Simulation summary

Formula	Symmetry	Theory	Volume [Å^3/atom]
Pt₈Sb	I4/mmm, No. 139	DFT (r2SCAN)	15.8
LaAlN2	I-42d	HSE06+D3	13.4
Sc6Cu2O	P21/c	r2SCAN+rVV10	18.0
CHgSc₃	Pm3̄m, No. 221	DFT (r2SCAN)	18.4
In4SnSe3S	Pa-3	r2SCAN+rVV10	28.0
Ba₂Si₃Zn	P6/mmm, No. 191	r2SCAN+rVV10	25.5
Cu₁₅O₈	R3̄m, No. 166	DFT (r2SCAN)	12.7
RbHf2TaN4	P-6m2	DFT (r2SCAN)	13.2